DFT results

RPBE ΔSCF on r²SCAN+rVV10 geometries run on Ir(111), with a quarter layer of O in fcc hollows (2×2), surface O atom (bonded to 2 Si of the adsorbate; 1.3 Å above the adsorbate-free surface's top heavy atom) beside reacted Si2H6 (split into HOSi (with O from the slab, on Ir), 4 × H (on Ir) and SiH (on Ir and O)), coverage 0.98 per nm² (remark: its lab check passed, but had no case like this; other products may be lower) finished: binding energy of the O 1s photoemission line (zero at the Fermi level, calibrated using one measured line) = 530.72 eV